amorphous-phase InGaZnO₄, O atom (bonded to 1 In, 1 Ga and 2 Zn; 3.19 Å from the defect) at an O vacancy holding one H (charge -1; as H on metal; the missing O was bonded to 2 In and 1 Zn; nearest metals In at 2.0 Å, In at 2.1 Å, Zn at 2.4 Å, Ga at 2.8 Å and Ga at 2.9 Å) by LAK on r2SCAN geometries (remark: such values missed their lab check; a learned potential made the glass; metals trap two of the electrons, and in HSE06 such forms are almost never as stable as charge +1) => C_Q (e²qQ/h) of ¹⁷O -2.63 MHz